First-principles data

r2SCAN+rVV10 predicts that Ba3EuI8 in I4/mmm has an average volume per atom of 45.3 Å³/atom.